[HSE06 on r2SCAN+rVV10 geometries] vacuum-separated HfO2 (010) slab containing 7 cation planes and constructed from the non-centrosymmetric orthorhombic structure (space group Pca2_1), polar axis ∥ c, adsorbate-free (remark: this method missed its lab check; the k-mesh can miss a band edge): bulk-referenced ionization potential on the side with the higher vacuum level = 8.56 eV, depth of the bulk valence band maximum below the lower of the two surface vacuum levels = 8.33 eV